Task: estimate the PBE0-D3(BJ)/SMD//B3LYP-D4 result for Ge–Sn oxidation by HO2⁻(aq) in GeSn modeled as the GeF3-SnH3 cluster (3 further explicit waters, etchant at 1 mol/L) (remark: this method missed its lab check).
Answer: Gibbs free energy of association of the separated reactants into the reactant complex at 25 °C 59.3 kJ/mol and G(product complex) − G(separated reactants) at 25 °C -395.7 kJ/mol

Q: What does ωB97M-V/SMD//B3LYP-D4 give for the aqueous cleavage of the Si-N bond of Si(OH)3-NH2 (a cluster model of silicon nitride) by OH⁻ (1 further explicit water, etchant at 1 mol/L, associative path) (remark: this method missed its lab check; with so few waters the separated reactants lie too high, so the etchant seems too reactive)?
A: The Gibbs free energy of association of the separated reactants into the reactant complex at 25 °C is -18.6 kJ/mol, the free energy of TS1 (Si–O formation with H transfer) relative to the isolated reactants at 25 °C is 28.1 kJ/mol, the Gibbs free energy of the first intermediate (adduct) relative to the separated reactants at 25 °C is -4.1 kJ/mol, the relative free energy of the second transition structure (H transfer) at 25 °C, with the sum of the isolated reactants set to zero is 11.0 kJ/mol, the ΔG(IM2) relative to isolated reactants (adduct, T = 25 °C) is -6.0 kJ/mol and the ΔG(INT3, adduct) vs. separated reactants at 25 °C is -10.8 kJ/mol.

Task: estimate the LC-ωPBE-D3(BJ)/SMD//B3LYP-D4 result for HCl-mediated Si–O bond scission in the SiO2 model cluster Si(OH)2F-OSiH3 in water (direct mechanism with no adduct intermediate, 3 additional explicit waters, preformed etchant complex at 1 mol/L) (remark: this method missed its lab check).
Answer: Gibbs free energy of association of the separated reactants into the reactant complex at 25 °C 12.5 kJ/mol, Gibbs energy at 25 °C of the activated complex (formation of Si–Cl, rupture of Si–O, 2 hydrogen transfers) taking the separated reactants as zero 87.1 kJ/mol and G(product complex) − G(separated reactants) at 25 °C 57.8 kJ/mol

Q: What does ωB97M-V/C-PCM//B3LYP-D4 give for F⁻ attack on Ge(OH)3-OH with Ge–O bond breaking in aqueous medium (3 added explicit waters, c(etchant) = 1 mol/L, along the associative path) (remark: this method missed its lab check)?
A: The Gibbs free energy of association of the separated reactants into the reactant complex at 25 °C is 5.3 kJ/mol, the relative Gibbs energy of TS1 (Ge-F formation, 25 °C, separated reactants taken as zero) is 15.2 kJ/mol, the Gibbs free energy of the first intermediate (adduct) relative to the separated reactants at 25 °C is -4.6 kJ/mol, the ΔG(IM2) relative to isolated reactants (adduct, T = 25 °C) is 54.2 kJ/mol, the free energy of the third transition state (Ge-O bond breaking with hydrogen transfer) with respect to the isolated reactants at 25 °C is 57.8 kJ/mol and the G(product complex) − G(separated reactants) at 25 °C is -5.5 kJ/mol.

Task: estimate the ωB97M-V/SMD//B3LYP-D4 result for aqueous H2O2 oxidation, with NH3 participating, of the Si–Ge bond in a cluster mimicking SiGe (Si(GeH3)(OH)2-GeH3) (extra explicit H2O: 3, etchant: 1 M and preassociated, oxidation: multistep) (remark: this method missed its lab check).
Answer: Gibbs free energy of association of the separated reactants into the reactant complex at 25 °C 16.7 kJ/mol, free energy of TS1 (Si–O formation with H transfer) relative to the isolated reactants at 25 °C 41.1 kJ/mol, Gibbs free energy of the intermediate (adduct) relative to the separated reactants at 25 °C 25.1 kJ/mol, relative Gibbs energy of TS2 at 25 °C (forming Ge–O, breaking Si–Ge and O–O, transferring H, separated reactants = 0) 42.7 kJ/mol and G(product complex) − G(separated reactants) at 25 °C -446.3 kJ/mol

Task: estimate the LC-ωPBE-D3(BJ)/SMD//B3LYP-D4 result for SiH2(SiH3)-SiH3 + HF + AcOH (aqueous Si–Si cleavage, Si cluster model) (associative mechanism, 3 additional explicit waters, preformed etchant complex at 1 mol/L) (remark: this method missed its lab check).
Answer: Gibbs free energy of association of the separated reactants into the reactant complex at 25 °C 34.5 kJ/mol, Gibbs free energy of the intermediate (adduct) relative to the separated reactants at 25 °C 87.6 kJ/mol, ΔG(TS2) vs. separated reactants (Si-Si breaks, H transfer, 25 °C) 113.3 kJ/mol and G(product complex) − G(separated reactants) at 25 °C -41.6 kJ/mol

Q: What does ωB97M-V/C-PCM//B3LYP-D4 give for the breaking of the silicon-hydrogen bond in SiH2(GeH3)-H (a molecular model of SiGe) by the F⁻ ion in water (3 added explicit waters, c(etchant) = 1 mol/L, along the associative path) (remark: this method missed its lab check)?
A: The Gibbs free energy of association of the separated reactants into the reactant complex at 25 °C is 42.3 kJ/mol, the relative Gibbs energy of TS1 (Si-F formation, 25 °C, separated reactants taken as zero) is 47.1 kJ/mol, the Gibbs free energy of the intermediate (adduct) relative to the separated reactants at 25 °C is 36.5 kJ/mol, the free energy of the second transition state (Si–H bond breaking and hydrogen transfer) with respect to the isolated reactants at 25 °C is 112.5 kJ/mol and the G(product complex) − G(separated reactants) at 25 °C is -33.4 kJ/mol.

Task: estimate the ωB97M-V/C-PCM//B3LYP-D4 result for OH⁻ attack on a Si(OH)3-OSiH3 cluster representing SiO2 with Si–O bond rupture in aqueous medium (4 added explicit waters, c(etchant) = 1 mol/L, along the associative path) (remark: this method missed its lab check).
Answer: Gibbs free energy of association of the separated reactants into the reactant complex at 25 °C -20.6 kJ/mol, free energy of TS1 (Si–O formation with H transfer) relative to the isolated reactants at 25 °C 37.6 kJ/mol, Gibbs free energy of the intermediate (adduct) relative to the separated reactants at 25 °C 2.5 kJ/mol, free energy of the second transition state (Si–O bond breaking) relative to the isolated reactants at 25 °C 28.8 kJ/mol and G(product complex) − G(separated reactants) at 25 °C -20.1 kJ/mol

Task: estimate the r2SCAN-D4/SMD//B3LYP-D4 result for the cleavage of the Si–Br bond by water, assisted by H3PO4, in the Si(SiH3)3–Br cluster model of halogen-etched silicon in aqueous solution (3 added explicit waters, c(etchant) = 1 mol/L, along the associative path) (remark: this method missed its lab check).
Answer: Gibbs free energy of association of the separated reactants into the reactant complex at 25 °C 25.4 kJ/mol, Gibbs free energy of the intermediate (adduct) relative to the separated reactants at 25 °C 28.5 kJ/mol, free energy at 25 °C of the transition state TS2 for Si–Br cleavage with 2-fold H transfer relative to the reactants at infinite separation 26.5 kJ/mol and G(product complex) − G(separated reactants) at 25 °C 5.7 kJ/mol

Task: estimate the r2SCAN-D4/SMD//B3LYP-D4 result for the aqueous cleavage of the Si-O bond of Si(OH)F2-OSiH3 (a cluster model of SiO2) by water (helped by ethylenediamine) (3 further explicit waters, etchant at 1 mol/L, associative path) (remark: this method missed its lab check).
Answer: Gibbs free energy of association of the separated reactants into the reactant complex at 25 °C -21.8 kJ/mol, free energy of TS1 (Si–O formation with H transfer) relative to the isolated reactants at 25 °C 2.6 kJ/mol, Gibbs free energy of the intermediate (adduct) relative to the separated reactants at 25 °C -18.3 kJ/mol, free energy of the second transition state (Si–O bond breaking) relative to the isolated reactants at 25 °C 3.4 kJ/mol and G(product complex) − G(separated reactants) at 25 °C -34.0 kJ/mol

Task: estimate the ωB97M-V/SMD//B3LYP-D4 result for the aqueous cleavage of the Si-N bond of Si(NH2)3-NHSi(OH)3 (a cluster model of silicon nitride) by HF with H3O⁺ (3 further explicit waters, etchant at 1 mol/L, its parts already together, associative path) (remark: this method missed its lab check).
Answer: Gibbs free energy of association of the separated reactants into the reactant complex at 25 °C -37.0 kJ/mol, relative Gibbs energy of TS1 (Si-F formation, 25 °C, separated reactants taken as zero) -30.3 kJ/mol, Gibbs free energy of the first intermediate (adduct) relative to the separated reactants at 25 °C -122.1 kJ/mol, ΔG‡(TS2) with respect to the separated reactants for Si–O bond formation at 25 °C -72.8 kJ/mol, ΔG(IM2) relative to isolated reactants (adduct, T = 25 °C) -81.4 kJ/mol and ΔG(INT3, adduct) vs. separated reactants at 25 °C -94.4 kJ/mol

Q: What does LC-ωPBE-D3(BJ)/SMD//B3LYP-D4 give for H3PO4-mediated Sn–O bond scission in the SnO2 model cluster Sn(OH)3-OSn(OH)3 in water (pathway with the entering group first bound to the metal, at 1 M etchant with 3 more explicit waters) (remark: this method missed its lab check; includes the metal's uptake of water; the metal may hold too few waters; forms with a further bridge, which can be much lower, were left out)?
A: The Gibbs free energy of association of the separated reactants into the reactant complex at 25 °C is -40.7 kJ/mol, the free energy of TS1 (Sn–O formation with H transfer) relative to the isolated reactants at 25 °C is -27.9 kJ/mol, the free energy of intermediate 1 (bond not yet cleaved, new ligand other than water bound to the metal) at 25 °C with respect to the separated reactants is -46.2 kJ/mol, the relative free energy of the bond-intact second intermediate bearing a new non-aqua ligand on the metal (25 °C, sum of isolated reactants set to zero) is -97.9 kJ/mol and the G(product complex) − G(separated reactants) at 25 °C is -53.4 kJ/mol.

Q: What does LC-ωPBE-D3(BJ)/SMD//B3LYP-D4 give for the aqueous cleavage of the Si-N bond of SiF3-N(SiH3)2 (a cluster model of silicon nitride) by HF with H3PO4 (3 further explicit waters, etchant at 1 mol/L, its parts already together, associative path) (remark: this method missed its lab check)?
A: The Gibbs free energy of association of the separated reactants into the reactant complex at 25 °C is 30.7 kJ/mol, the free energy of TS1 (Si–F formation with H transfer) relative to the isolated reactants at 25 °C is 33.5 kJ/mol, the Gibbs free energy of the first intermediate (adduct) relative to the separated reactants at 25 °C is 7.7 kJ/mol, the free energy of the second transition state (2 hydrogen transfers) with respect to the isolated reactants at 25 °C is 25.3 kJ/mol, the ΔG(IM2) relative to isolated reactants (adduct, T = 25 °C) is 4.6 kJ/mol and the ΔG(TS3, Si–O formation) vs. separated reactants at 25 °C is 15.7 kJ/mol.

Q: What does ωB97M-V/C-PCM//B3LYP-D4 give for cleavage of the Si–O bond of Si(CH3)3–OSiH3, a molecular model of a low-κ organosilicate dielectric, by a pair of HF molecules in water (direct mechanism with no adduct intermediate, 3 additional explicit waters, preformed etchant complex at 1 mol/L) (remark: this method missed its lab check)?
A: The Gibbs free energy of association of the separated reactants into the reactant complex at 25 °C is 34.2 kJ/mol, the Gibbs energy at 25 °C of the activated complex (formation of Si–F, rupture of Si–O, 5 hydrogen transfers) taking the separated reactants as zero is 100.8 kJ/mol and the G(product complex) − G(separated reactants) at 25 °C is 20.3 kJ/mol.

Q: What does ωB97M-V/C-PCM//B3LYP-D4 give for the aqueous cleavage of the Si-O bond of Si(OSiH3)2(CH3)-OSiH3 (a cluster model of a low-k organosilicate) by water (helped by H2PO4⁻) (3 added explicit waters, c(etchant) = 1 mol/L, along the associative path) (remark: this method missed its lab check)?
A: The Gibbs free energy of association of the separated reactants into the reactant complex at 25 °C is 34.5 kJ/mol, the relative Gibbs energy of TS1 (Si-O formation, 25 °C, separated reactants taken as zero) is 82.0 kJ/mol, the Gibbs free energy of the first intermediate (adduct) relative to the separated reactants at 25 °C is 71.4 kJ/mol, the ΔG(IM2) relative to isolated reactants (adduct, T = 25 °C) is 77.0 kJ/mol, the free energy of the third transition state (Si-O bond breaking with hydrogen transfer) with respect to the isolated reactants at 25 °C is 80.4 kJ/mol and the G(product complex) − G(separated reactants) at 25 °C is 32.8 kJ/mol.

Q: What does ωB97M-V/SMD//B3LYP-D4 give for HF-mediated Si–Ge bond scission in the SiGe model cluster SiH2F-GeH3 in water (3 added explicit waters, c(etchant) = 1 mol/L, along the associative path) (remark: this method missed its lab check)?
A: The Gibbs free energy of association of the separated reactants into the reactant complex at 25 °C is 25.3 kJ/mol, the free energy of TS1 (Si–F formation with H transfer) relative to the isolated reactants at 25 °C is 31.3 kJ/mol, the Gibbs free energy of the first intermediate (adduct) relative to the separated reactants at 25 °C is 25.8 kJ/mol, the free energy of the second transition state (Si–Ge bond breaking) relative to the isolated reactants at 25 °C is 70.0 kJ/mol, the G(INT2) − G(separated reactants) at 25 °C (bond broken, new group on the center) is 50.5 kJ/mol and the Gibbs free energy of TS3 (2 H transfers) relative to the separated reactants at 25 °C is 58.1 kJ/mol.

Task: estimate the ωB97M-V/SMD//B3LYP-D4 result for the reaction of F⁻ with the GeH(GeH3)2–H cluster model of Ge that breaks the Ge–H bond in water (reactants plus 2 explicit H2O, etchant conc. 1 M, direct non-adduct route) (remark: this method missed its lab check).
Answer: Gibbs free energy of association of the separated reactants into the reactant complex at 25 °C 29.4 kJ/mol, relative Gibbs free energy of the TS for Ge–F formation, Ge–H cleavage and H transfer at 25 °C (separated reactants = 0) 165.4 kJ/mol and G(product complex) − G(separated reactants) at 25 °C 40.0 kJ/mol

Task: estimate the PBE0-D3(BJ)/SMD//B3LYP-D4 result for the aqueous cleavage of the Si-O bond of Si(CH(CH3)2)(OH)2-OSiH3 (a cluster model of a low-k film or a silane's monolayer) by F⁻ (3 further explicit waters, etchant at 1 mol/L, associative path) (remark: this method missed its lab check).
Answer: Gibbs free energy of association of the separated reactants into the reactant complex at 25 °C 16.2 kJ/mol, relative Gibbs energy of TS1 (Si-F formation, 25 °C, separated reactants taken as zero) 58.3 kJ/mol, Gibbs free energy of the intermediate (adduct) relative to the separated reactants at 25 °C 56.6 kJ/mol, free energy of the second transition state (Si–O bond breaking) relative to the isolated reactants at 25 °C 76.1 kJ/mol and G(product complex) − G(separated reactants) at 25 °C 31.8 kJ/mol

Task: estimate the r2SCAN-D4/SMD//B3LYP-D4 result for Ge–O bond cleavage in GeH(GeH3)2–OH (germanium cluster model) by HCl in aqueous solution (associative mechanism, 3 additional explicit waters, preformed etchant complex at 1 mol/L) (remark: this method missed its lab check).
Answer: Gibbs free energy of association of the separated reactants into the reactant complex at 25 °C 10.1 kJ/mol, G_rel of the 1st TS (Ge–Cl formation with 2-fold H transfer, 25 °C, separated reactants as reference) 21.6 kJ/mol, Gibbs free energy of the intermediate (adduct) relative to the separated reactants at 25 °C 2.0 kJ/mol and G(product complex) − G(separated reactants) at 25 °C 1.4 kJ/mol

Q: What does ωB97M-V/C-PCM//B3LYP-D4 give for OH⁻ attack on a Si(OH)2F-OSi(OH)3 cluster representing SiO2 with Si–O bond rupture in aqueous medium (no further explicit waters, etchant at 1 mol/L, associative path) (remark: this method missed its lab check; with so few waters the separated reactants lie too high, so the etchant seems too reactive)?
A: The Gibbs free energy of association of the separated reactants into the reactant complex at 25 °C is -103.2 kJ/mol, the free energy of TS1 (Si–O formation with H transfer) relative to the isolated reactants at 25 °C is -66.5 kJ/mol, the Gibbs free energy of the intermediate (adduct) relative to the separated reactants at 25 °C is -112.9 kJ/mol, the free energy of the second transition state (Si–O bond breaking) relative to the isolated reactants at 25 °C is -75.8 kJ/mol and the G(product complex) − G(separated reactants) at 25 °C is -86.7 kJ/mol.

Task: estimate the r2SCAN-D4/SMD//B3LYP-D4 result for the Si(NH2)F2-NHSiH3 + H2O reaction in aqueous solution (Si–N cleavage, silicon nitride cluster model) (3 additional explicit water molecules, pure water, associative mechanism) (remark: this method missed its lab check).
Answer: Gibbs free energy of association of the separated reactants into the reactant complex at 25 °C 16.6 kJ/mol, relative Gibbs energy of TS1 (Si-O formation, 25 °C, separated reactants taken as zero) 32.0 kJ/mol, Gibbs free energy of the first intermediate (adduct) relative to the separated reactants at 25 °C 16.4 kJ/mol, relative free energy of the second transition structure (H transfer) at 25 °C, with the sum of the isolated reactants set to zero 23.6 kJ/mol, ΔG(IM2) relative to isolated reactants (adduct, T = 25 °C) 21.1 kJ/mol and ΔG(INT3, adduct) vs. separated reactants at 25 °C -40.7 kJ/mol

Q: What does ωB97M-V/C-PCM//B3LYP-D4 give for the aqueous cleavage of the Ge-Ge bond of Ge(GeH3)(SiH3)(OH)-GeH3 (a cluster model of SiGe) by HF2⁻ (3 further explicit waters, etchant at 1 mol/L, direct path with no adduct) (remark: this method missed its lab check)?
A: The Gibbs free energy of association of the separated reactants into the reactant complex at 25 °C is 26.1 kJ/mol, the Gibbs energy of the first intermediate relative to the separated reactants (with the bond broken and a new group on the center, 25 °C) is 113.0 kJ/mol, the TS2 free energy at 25 °C referenced to infinitely separated reactants (Ge-F bond forming, 3 H transfers) is 151.1 kJ/mol, the G(INT2) − G(separated reactants) at 25 °C (bond broken, new group on the center) is 130.7 kJ/mol, the Gibbs free energy of TS3 (2 H transfers) relative to the separated reactants at 25 °C is 140.2 kJ/mol and the G(product complex) − G(separated reactants) at 25 °C is 34.4 kJ/mol.

Task: estimate the LC-ωPBE-D3(BJ)/SMD//B3LYP-D4 result for the aqueous cleavage of the Si-C bond of Si(OH)3-CH2Cl (a cluster model of a low-k film, as made or after a plasma) by water (3 additional explicit water molecules, pure water, associative mechanism) (remark: this method missed its lab check).
Answer: Gibbs free energy of association of the separated reactants into the reactant complex at 25 °C 9.3 kJ/mol, Gibbs free energy of the intermediate (adduct) relative to the separated reactants at 25 °C 59.7 kJ/mol, free energy of the second transition state (Si–C bond breaking, 2 hydrogen transfers) with respect to the isolated reactants at 25 °C 183.9 kJ/mol and G(product complex) − G(separated reactants) at 25 °C -81.5 kJ/mol

Task: estimate the PBE0-D3(BJ)/SMD//B3LYP-D4 result for the aqueous oxidation of the Ge-Si bond of GeH(OH)2-SiH3 (a cluster model of SiGe) by HO2⁻ (3 further explicit waters, etchant at 1 mol/L, multistep oxidation) (remark: this method missed its lab check).
Answer: Gibbs free energy of association of the separated reactants into the reactant complex at 25 °C 8.1 kJ/mol, relative Gibbs energy of TS1 (Si-O formation, 25 °C, separated reactants taken as zero) 21.4 kJ/mol, ΔG(INT) vs. separated reactants (bond intact, 25 °C) 5.3 kJ/mol, Gibbs energy of the second transition state relative to the separated reactants (Ge-O forms, Ge-Si breaks and O-O breaks, 25 °C) 25.4 kJ/mol and G(product complex) − G(separated reactants) at 25 °C -449.0 kJ/mol

Q: What does LC-ωPBE-D3(BJ)/SMD//B3LYP-D4 give for the aqueous cleavage of the Si-Br bond of Si(SiH3)3-Br (a cluster model of silicon after a halogen's etch) by water (helped by F⁻) (3 added explicit waters, c(etchant) = 1 mol/L, along the associative path) (remark: this method missed its lab check)?
A: The Gibbs free energy of association of the separated reactants into the reactant complex at 25 °C is 31.0 kJ/mol, the Gibbs free energy of the intermediate (adduct) relative to the separated reactants at 25 °C is 14.4 kJ/mol and the G(product complex) − G(separated reactants) at 25 °C is -20.3 kJ/mol.

Task: estimate the LC-ωPBE-D3(BJ)/SMD//B3LYP-D4 result for the oxidation of the Ge–Ge bond in the Ge model cluster GeH(GeH3)F-GeH3 by aqueous H2O2 (3 additional explicit water molecules, 1 M etchant, stepwise oxidation) (remark: this method missed its lab check).
Answer: Gibbs free energy of association of the separated reactants into the reactant complex at 25 °C 28.3 kJ/mol, Gibbs free energy of the intermediate (adduct) relative to the separated reactants at 25 °C 71.2 kJ/mol, Gibbs energy of the second transition state relative to the separated reactants (2 Ge-O bonds form, Ge-Ge breaks and O-O breaks, 25 °C) 154.2 kJ/mol and G(product complex) − G(separated reactants) at 25 °C -349.4 kJ/mol

Task: estimate the PBE0-D3(BJ)/SMD//B3LYP-D4 result for the aqueous oxidation of the Ge-Si bond of Ge(OH)2F-SiH3 (a cluster model of SiGe) by H2O2 (3 further explicit waters, etchant at 1 mol/L, multistep oxidation) (remark: this method missed its lab check).
Answer: Gibbs free energy of association of the separated reactants into the reactant complex at 25 °C 16.8 kJ/mol, Gibbs energy at 25 °C of intermediate 1 (bond not yet cleaved) with respect to the infinitely separated reactants 32.4 kJ/mol, Gibbs energy of the Ge–Si cleavage/H-transfer transition state TS2 at 25 °C relative to the reactants at infinite separation 40.3 kJ/mol, G_rel of Int2 (bond cleaved without replacement, T = 25 °C, isolated reactants as zero) -13.3 kJ/mol, Gibbs energy of the third intermediate relative to the separated reactants (with the bond broken and nothing in its place, 25 °C) -25.2 kJ/mol and Gibbs energy of the fourth transition state relative to the separated reactants (Ge-O forms, O-O breaks and 3 H transfers, 25 °C) 47.7 kJ/mol

Task: estimate the r2SCAN-D4/SMD//B3LYP-D4 result for the aqueous cleavage of the Si-H bond of Si(OSiH3)(SiH3)(OH)-H (a cluster model of silicon with oxygen) by water (3 additional explicit water molecules, pure water, associative mechanism) (remark: this method missed its lab check).
Answer: Gibbs free energy of association of the separated reactants into the reactant complex at 25 °C 10.7 kJ/mol, G_rel of the 1st TS (Si–O formation with 2-fold H transfer, 25 °C, separated reactants as reference) 70.9 kJ/mol, Gibbs free energy of the intermediate (adduct) relative to the separated reactants at 25 °C 71.5 kJ/mol, free energy of the second transition state (Si–H bond breaking and hydrogen transfer) with respect to the isolated reactants at 25 °C 67.7 kJ/mol and G(product complex) − G(separated reactants) at 25 °C -79.5 kJ/mol

Q: What does PBE0-D3(BJ)/SMD//B3LYP-D4 give for Ti silicate Si-O scission by F⁻(aq) (cluster model Si(OH)3-OTi(OH)3) (3 added explicit waters, c(etchant) = 1 mol/L, along the associative path) (remark: this method missed its lab check; includes the metal's uptake of water; the metal may hold too few waters; forms with a further bridge, which can be much lower, were left out)?
A: The Gibbs free energy of association of the separated reactants into the reactant complex at 25 °C is -11.3 kJ/mol, the relative Gibbs energy of TS1 (Si-F formation, 25 °C, separated reactants taken as zero) is 33.9 kJ/mol, the Gibbs free energy of the intermediate (adduct) relative to the separated reactants at 25 °C is 9.1 kJ/mol, the free energy of the second transition state (Si–O bond breaking) relative to the isolated reactants at 25 °C is 42.9 kJ/mol and the G(product complex) − G(separated reactants) at 25 °C is 4.9 kJ/mol.

Q: What does r2SCAN-D4/SMD//B3LYP-D4 give for HF-mediated Si–O bond scission in the SiO2 model cluster SiF3-OSi(OH)F2 in water (3 added explicit waters, c(etchant) = 1 mol/L, along the associative path) (remark: this method missed its lab check)?
A: The Gibbs free energy of association of the separated reactants into the reactant complex at 25 °C is 12.2 kJ/mol, the free energy of TS1 (Si–F formation with H transfer) relative to the isolated reactants at 25 °C is 14.3 kJ/mol, the Gibbs free energy of the first intermediate (adduct) relative to the separated reactants at 25 °C is -15.2 kJ/mol, the ΔG‡(TS2) with respect to the separated reactants for Si–O bond formation at 25 °C is 4.0 kJ/mol, the ΔG(IM2) relative to isolated reactants (adduct, T = 25 °C) is 3.1 kJ/mol and the ΔG(INT3, adduct) vs. separated reactants at 25 °C is -11.2 kJ/mol.

Q: What does PBE0-D3(BJ)/SMD//B3LYP-D4 give for the aqueous cleavage of the Si-O bond of Si(CH3)(OH)2-OSiH3 (a cluster model of a low-k organosilicate) by NH3 (3 further explicit waters, etchant at 1 mol/L, associative path) (remark: this method missed its lab check)?
A: The Gibbs free energy of association of the separated reactants into the reactant complex at 25 °C is 20.0 kJ/mol, the relative Gibbs energy of TS1 (Si-N formation, 25 °C, separated reactants taken as zero) is 61.6 kJ/mol, the Gibbs free energy of the intermediate (adduct) relative to the separated reactants at 25 °C is 57.0 kJ/mol, the free energy of the second transition state (Si–O bond breaking) relative to the isolated reactants at 25 °C is 106.2 kJ/mol and the G(product complex) − G(separated reactants) at 25 °C is 69.9 kJ/mol.

Q: What does ωB97M-V/SMD//B3LYP-D4 give for the aqueous cleavage of the Si-N bond of Si(NH2)3-N(CH3)2 (a cluster model of SiCN) by H3PO4 (3 further explicit waters, etchant at 1 mol/L, associative path) (remark: this method missed its lab check)?
A: The Gibbs free energy of association of the separated reactants into the reactant complex at 25 °C is -37.5 kJ/mol, the free energy of TS1 (Si–O formation with H transfer) relative to the isolated reactants at 25 °C is -4.8 kJ/mol, the Gibbs free energy of the intermediate (adduct) relative to the separated reactants at 25 °C is -94.4 kJ/mol, the free energy of the second transition state (Si–N bond breaking) relative to the isolated reactants at 25 °C is -46.0 kJ/mol and the G(product complex) − G(separated reactants) at 25 °C is -104.7 kJ/mol.